{"formula": "ZrNi2In", "sg": "P63/mmc", "xc": "MACE-MPA-0 (machine-learned potential)", "mean atomic volume [Å3/atom]": 16.3}
{"formula": "CaCu2In", "sg": "P4/mmm", "xc": "MS2", "mean atomic volume [Å3/atom]": 18.8}
{"formula": "In4As3Sb", "sg": "Pmm2", "xc": "GFN1-xTB (tight binding)", "remark": "without LO-TO splitting", "highest phonon wavenumber at q = 0 (without LO–TO splitting) [1/cm]": 225}
{"formula": "FrNa3I4", "sg": "Cmmm", "xc": "DD-RSH-CAM", "calculated lowest direct bandgap [eV]": 5.467}
{"formula": "SrZn2PtGe", "sg": "I4mm", "xc": "r²SCAN", "bulk resistivity × MFP, c direction [10⁻¹⁶ Ω m²]": 14.32}
{"formula": "TaNbAs4", "sg": "Cm", "case": "+1.5% strain applied along the [001] axis", "xc": "WC", "total energy per atom referenced to zero strain [meV atom⁻¹]": 2.894, "σ (uniaxial, tension positive) [GPa]": 3.581}
{"formula": "CdY3N", "sg": "Pmmm", "xc": "WC", "near-Fermi-level density of states (DOS, window half-width ≈ 0.2 eV) [states/eV per atom]": 0.761}
{"formula": "BaSc2ZnSe5", "sg": "I4/mcm", "xc": "r²SCAN", "remark": "doubtful", "average electron effective mass [m_0]": 0.50}